Simulation summary

formula; space group; system; functional; calculated band gap [eV]
Ge1 O8 Ti1 Zr2; #8; biaxial ε∥ = +1%, (100) plane; GGA-PBEsol; 3.16
Li3SbO4; Pmn21; at 3 GPa; HSE06; 4.46
Co6 Mo1 Ta1; #187; -2.25% equibiaxial strain in (0001), other strain components zero; r²SCAN; 0.00
Cl6 Cu1 Rb2 Sb1; #164; -; HSE06+D3(BJ); 3.48
Hg3 S2 Te1; #139; -; LDA; 0.00
Sc4C3N; Pm-3m; -; GGA-PBEsol; 0.00
Bi1 Si3; #229; biaxial ε∥ = +1%, (001) plane; GGA-PBEsol; 0.00
O8 Sc2 Ta1 V1; #82; biaxial ε∥ = +1.5%, (001) plane; PBE0+D3(BJ)-ATM; 4.76